Calculated properties

## Ta on the Ni sublattice at the Σ9 (221)[11̄0] symmetric tilt GB of CsCl-ordered NiAl, substituting for Ni 2.8 Å from the boundary plane, one solute atom per 0.74 nm²
r²SCAN results
remark: not checked against measurements
energy of the segregated solute minus that of the solute on a substitutional site in bulk NiAl: -0.36 eV

## interfacial Cu replacing Ni in the CSL-matched interface of NiAl(110) with a two-layer graphene stack, substituting on the most compressed Ni site, one solute atom per 1.04 nm², matched at 9:20 surface cells, rotated by 30°, graphene strained by 0.8% and -1.2%
r²SCAN+rVV10 results
remark: not checked against measurements; an idealized interface, with no sites tried inside the graphene
energy of the segregated solute minus that of the solute on a substitutional site in bulk NiAl: -0.07 eV